Calculated properties

At the mBJ level, SnSi5 (No. 44) (biaxial ε∥ = -1%, (001) plane) shows a calculated electronic band gap of 0.78 eV. At the PBE+U level, Na6Ti2VF18 (P-3m1) shows a largest on-site spin moment of 0.990 μB. Experiment gives unstrained ScIn3 (Cu3Au type, Pm-3m) a = 4.477 Å. According to r²SCAN, L12 ScIn3 (biaxial ε∥ = -1.5%, (111) plane) has a cell parameter a of 4.472 Å, a D_calc of 7.236 g/cm3, a mean NN distance of 3.132 Å, a minimum distance from In to its nearest neighbors of 3.132 Å, a first-shell In bond distance (max.) of 3.191 Å and a lattice strain Δd/d0 of the (111) planes of 1.253 %. According to DFT-LDA, Sc3AlB2N6 (Cm) (on the lattice of Ga3AlB2N6) (remark: doubtful) has a direction-averaged hole mass mh (harmonic mean) of 2.173 m₀. According to GGA-PBE, ordered Sc0.8In0.2N (No. 139) has a cell parameter a of 3.214 Å, a unit-cell edge length c of 22.87 Å, a D_calc of 5.126 g/cm3 and a mean NN distance of 2.239 Å. According to r²SCAN, WVO4 (Cmmm) (no spin) has a density of electronic states g(E) within roughly 0.4 eV on either side of the Fermi level of 0.609 states/eV per atom. Measurements on La4Ti3O12 (R-3) find a = 5.551, c = 26.178 Å (12R). According to GGA-PBEsol, La4Ti3O12 (R-3) has a cell parameter a of 5.532 Å, a unit-cell edge length c of 25.94 Å, a D_calc of 6.458 g/cm3, a mean NN distance of 2.015 Å, a minimum distance from O to its nearest neighbors of 1.865 Å and a first-shell O bond distance (max.) of 2.083 Å. At the GGA-PBEsol level, ordered W0.5Mo0.5 (No. 67) (biaxial ε∥ = +2%, (010) plane) shows a volume of 15.9 A^3/atom. At the PBE+D3(BJ) level, K6Cl5I (No. 65) (remark: doubtful: it includes the strain energy of another functional's geometry) shows a ΔEf of -2.02 eV per atom. According to r²SCAN, hexagonal dinickel phosphide ([0001] axis strained uniaxially by -3.6%) has a density of electronic states g(E) within roughly 0.2 eV on either side of the Fermi level of 0.547 states/eV per atom and a uniaxial stress (+ tensile, − compressive) of -5.440 GPa. When TiO2 (phase not stated) is measured, the refractive index is 2.7 (in the visible). When TiO2 (rutile, P42/mnm) is measured, the electronic permittivity is 7.37 (weighted mean over directions) and the size of the birefringence is 0.287 (visible). At the DFT-LDA level, titanium dioxide (TiO2) (No. 137) shows a relative permittivity εr (electronic contribution, averaged over directions) of 8.098, a zero-frequency electronic refractive index (directional average) of 2.846 and a birefringence n∥ − n⊥ relative to the optic axis of -0.447. According to r²SCAN, CaHfH6 (No. 166) has a volume of 7.5 A^3/atom. According to r²SCAN, ordered Hf0.5Ti0.5N (No. 59) (+1.5% (001) biaxial strain, out-of-plane dimension fixed) has a density of electronic states g(E) within roughly 0.2 eV on either side of the Fermi level of 0.376 states/eV per atom. At the r²SCAN level, cubic tin monophosphide shows a density of electronic states g(E) within roughly 0.2 eV on either side of the Fermi level of 0.303 states/eV per atom and an average electron speed at the Fermi level of 14.40 10⁵ m/s. At the SevenNet-0 (machine-learned potential) level, B2 cesium chloride (biaxial ε∥ = -1%, (111) plane) shows a strain energy Es of 0.367 meV atom⁻¹ and an average in-plane stress (σxx + σyy)/2 (tensile > 0) of -0.156 GPa. At the GGA-PBEsol level, ordered Cd0.5Hg0.5Te (No. 160) ([0001] axis strained uniaxially by +4.5%) shows a cell parameter a of 4.537 Å, a unit-cell edge length c of 23.47 Å, a D_calc of 6.768 g/cm3, a mean NN distance of 2.824 Å, a minimum distance from Cd to its nearest neighbors of 2.818 Å and a first-shell Cd bond distance (max.) of 2.855 Å.